compound & space group & method & result \\
\hline
trigonal CsNaNbCl$_6$ & No. 163 & r2SCAN+rVV10 & electron density of states mass 4.0 m_e; effective density of conduction states at 300 K 2e+20 per cm³; distance to the next conduction band of its spin 0.00 eV; distance to the conduction bottom of the other spin 0.43 eV; hole mass 9.2 m_e; hole density of states mass 4.3 m_e \\
rhombohedral Cs$_6$ZnCl$_8$ & No. 148 & r2SCAN+rVV10 & electron density of states mass 0.55 m_e; effective density of conduction states at 300 K 1e+19 per cm³; distance to the next conduction band 1.02 eV; hole mass 10 m_e; hole density of states mass 16 m_e; effective density of valence states at 300 K 1.5e+21 per cm³ \\
ZnMnF4 & C2/c & r2SCAN+U & electron density of states mass 0.48 m_e; effective density of conduction states at 300 K 8.4e+18 per cm³; distance to the next conduction band of its spin 2.23 eV; hole mass 5.5 m_e; hole density of states mass 13 m_e; effective density of valence states at 300 K 1.2e+21 per cm³ \\
CaYFe2O6 & Pmn21 & r2SCAN+U & electron density of states mass 2.0 m_e; effective density of conduction states at 300 K 7.1e+19 per cm³; distance to the next conduction band of its spin 1.54 eV; hole mass 1.3 m_e; hole density of states mass 1.9 m_e; effective density of valence states at 300 K 6.7e+19 per cm³ \\
Y3IrO7 & Cmcm & r²SCAN & electron density of states mass 6.7 m_e; effective density of conduction states at 300 K 4.3e+20 per cm³; distance to the next conduction band of its spin 0.00 eV; hole mass 3.8 m_e; hole density of states mass 7.8 m_e; effective density of valence states at 300 K 5.5e+20 per cm³ \\
triclinic Mg$_2$TcN$_3$ & No. 2 & r²SCAN & electron density of states mass 3.5 m_e; effective density of conduction states at 300 K 1.7e+20 per cm³; distance to the next conduction band of its spin 0.02 eV; hole mass 2.2 m_e; hole density of states mass 3.2 m_e; effective density of valence states at 300 K 1.4e+20 per cm³ \\
rhombohedral Lu$_3$Mg$_2$CrS$_8$ & No. 166 & r²SCAN & electron density of states mass 2.6 m_e; effective density of conduction states at 300 K 1e+20 per cm³; distance to the next conduction band of its spin 0.27 eV; hole mass 1.5 m_e; hole density of states mass 3.3 m_e; effective density of valence states at 300 K 1.5e+20 per cm³ \\
tetragonal Cs$_3$PdF$_6$ & No. 128 & r²SCAN & electron density of states mass 3.2 m_e; effective density of conduction states at 300 K 1.4e+20 per cm³; distance to the next conduction band of its spin 0.02 eV; hole density of states mass 19 m_e; effective density of valence states at 300 K 2e+21 per cm³; distance to the next valence band of its spin 0.00 eV \\
rhombohedral ThPuCl$_6$ & No. 148 & r2SCAN+rVV10 & electron density of states mass 7.4 m_e; effective density of conduction states at 300 K 5.1e+20 per cm³; distance to the next conduction band of its spin 0.00 eV; distance to the conduction bottom of the other spin 0.14 eV; hole mass 12 m_e; hole density of states mass 8.7 m_e \\
tetragonal PdGaRhO$_6$ & No. 102 & r²SCAN & electron density of states mass 9.2 m_e; effective density of conduction states at 300 K 7e+20 per cm³; distance to the next conduction band of its spin 0.00 eV; hole mass 4.2 m_e; hole density of states mass 5.6 m_e; effective density of valence states at 300 K 3.4e+20 per cm³ \\
orthorhombic OsCl$_3$F & No. 51 & r2SCAN+rVV10 & electron density of states mass 3.1 m_e; effective density of conduction states at 300 K 1.3e+20 per cm³; distance to the next conduction band of its spin 0.05 eV; hole mass 3.1 m_e; hole density of states mass 7.4 m_e; effective density of valence states at 300 K 5.1e+20 per cm³ \\
orthorhombic Ni$_3$OF$_5$ & No. 38 & r2SCAN+U & electron density of states mass 12 m_e; effective density of conduction states at 300 K 1.1e+21 per cm³; distance to the next conduction band of its spin 0.16 eV; hole mass 2.1 m_e; hole density of states mass 3.2 m_e; effective density of valence states at 300 K 1.5e+20 per cm³ \\
trigonal SrMgZnF$_6$ & No. 163 & r²SCAN & electron density of states mass 0.55 m_e; effective density of conduction states at 300 K 1e+19 per cm³; distance to the next conduction band 1.20 eV; hole mass 18 m_e; hole density of states mass 22 m_e; effective density of valence states at 300 K 2.5e+21 per cm³ \\
monoclinic MnInTeO$_6$ & No. 7 & r2SCAN+U & electron density of states mass 5.0 m_e; effective density of conduction states at 300 K 2.8e+20 per cm³; distance to the next conduction band of its spin 0.83 eV; hole mass 2.5 m_e; hole density of states mass 4.3 m_e; effective density of valence states at 300 K 2.3e+20 per cm³ \\
Rb2K2ZnP2 & R-3m & r2SCAN+rVV10 & electron density of states mass 0.30 m_e; effective density of conduction states at 300 K 4e+18 per cm³; distance to the next conduction band 1.72 eV; hole mass 2.6 m_e; hole density of states mass 5.6 m_e; effective density of valence states at 300 K 3.3e+20 per cm³ \\
triclinic MnSO$_4$ (manganese sulphate) & No. 2 & r2SCAN+U & electron density of states mass 0.79 m_e; effective density of conduction states at 300 K 1.8e+19 per cm³; distance to the next conduction band of its spin 0.70 eV; distance to the conduction bottom of the other spin 0.47 eV; hole mass 3.7 m_e; hole density of states mass 3.1 m_e \\